First-principles data

When an O atom (bonded to 3 In; 2.09 Å from the defect) at an O vacancy holding two H (charge +2; as one H on metal and a hydroxyl; the missing O was bonded to 1 In, 1 Ga and 2 Zn; nearest metals Ga at 1.8 Å, Zn at 2.1 Å, In at 2.3 Å, Zn at 2.5 Å and Zn at 3.3 Å) in non-crystalline InGaZnO4 formed by cooling at 270 kelvin per picosecond is calculated with r2SCAN meta-GGA (remark: not checked against measurements; a learned potential made the glass; without the cell's charged background, about 0.2 eV higher per unit of positive charge; with the core hole its sign may differ), the initial-state contribution to the O 1s binding energy shift from the average over O atoms in the defect-free film is 0.02 eV and the initial-state contribution to the O 1s binding energy shift, referenced to the same atom with no defect present is 0.22 eV.